Q: What does HSE06 hybrid DFT give for W on Al's site in wurtzite AlN (space group P63mc) (in its lowest form at each charge) (remark: not checked against measurements)?
A: The lowest principal value of the elastic dipole tensor for q = +2, EF = E_VBM (positive = expansive) is 1.8 eV, the middle eigenvalue of the elastic dipole tensor, charge state +2, EF at the valence band maximum (positive for lattice expansion) is 4.1 eV and the maximum principal elastic dipole, charge +2, EF − E_VBM = 0 (positive for expansion) is 14.3 eV.

Q: What does HSE06 hybrid DFT give for a defect pair of Mg on the Hf site and N on the O site in m-hafnium oxide (in its lowest form at each charge) (remark: the supercell may bias an open shell's anisotropy; not checked against measurements)?
A: The minimum principal component of the elastic dipole tensor for q = 0 (positive = expansive) is -3.9 eV, the middle principal value of the elastic dipole tensor Pij at q = 0 (positive = expands the crystal) is -0.3 eV and the largest eigenvalue of the defect force-dipole tensor at charge 0 (positive when the defect expands the lattice) is 5.8 eV.

Task: estimate the r2SCAN meta-GGA result for a defect pair of O on the C site and a vacant C site in 4H-silicon carbide (space group P63mc, no. 186) (in its lowest form at each charge) (remark: not checked against measurements).
Answer: minimum principal component of the elastic dipole tensor for q = 0 (positive = expansive) -24.8 eV, middle principal value of the elastic dipole tensor Pij at q = 0 (positive = expands the crystal) 3.7 eV and largest eigenvalue of the defect force-dipole tensor at charge 0 (positive when the defect expands the lattice) 15.2 eV

Task: estimate the DD-r²SCAN result for Al on Zr's site next to C on O's site in HfZrO4 (space group Pc) (an ordered alloy, in its lowest form at each charge) (remark: the supercell may bias an open shell's anisotropy; not checked against measurements).
Answer: minimum principal component of the elastic dipole tensor for q = 0 (positive = expansive) -0.5 eV, middle principal value of the elastic dipole tensor Pij at q = 0 (positive = expands the crystal) 4.8 eV and largest eigenvalue of the defect force-dipole tensor at charge 0 (positive when the defect expands the lattice) 12.3 eV

Q: What does DD-r²SCAN give for a defect pair of B on the Ga site and a vacant N site in gallium nitride (in its lowest form at each charge) (remark: not checked against measurements)?
A: The lowest principal value of the elastic dipole tensor for q = +3, EF = E_VBM (positive = expansive) is -9.2 eV, the middle eigenvalue of the elastic dipole tensor, charge state +3, EF at the valence band maximum (positive for lattice expansion) is 0.9 eV and the maximum principal elastic dipole, charge +3, EF − E_VBM = 0 (positive for expansion) is 10.9 eV.

Q: What does HSE06 hybrid DFT give for a defect pair of Ge on the Al site and a vacant Al site in theta-alumina (in the lowest form on its migration path) (remark: not checked against measurements)?
A: The lowest principal value of the elastic dipole tensor for q = -2, EF = E_VBM (positive = expansive) is -11.1 eV, the middle eigenvalue of the elastic dipole tensor, charge state -2, EF at the valence band maximum (positive for lattice expansion) is 8.1 eV and the maximum principal elastic dipole, charge -2, EF − E_VBM = 0 (positive for expansion) is 9.3 eV.

Q: What does r2SCAN meta-GGA give for Cu on Si's site in diamond cubic Si (space group Fd-3m) (in its lowest form at each charge) (remark: the spin is unsure)?
A: The lowest principal value of the elastic dipole tensor for q = +1, EF = E_VBM (positive = expansive) is -6.6 eV, the middle eigenvalue of the elastic dipole tensor, charge state +1, EF at the valence band maximum (positive for lattice expansion) is -6.6 eV and the maximum principal elastic dipole, charge +1, EF − E_VBM = 0 (positive for expansion) is 7.0 eV.

Task: estimate the HSE06 hybrid DFT result for an interstitial Ti atom in zinc-blende boron nitride (in the lowest form on its migration path) (remark: a rival form or path lies close; not checked against measurements).
Answer: lowest principal value of the elastic dipole tensor for q = +2, EF = E_VBM (positive = expansive) 47.6 eV, middle eigenvalue of the elastic dipole tensor, charge state +2, EF at the valence band maximum (positive for lattice expansion) 47.6 eV and maximum principal elastic dipole, charge +2, EF − E_VBM = 0 (positive for expansion) 50.0 eV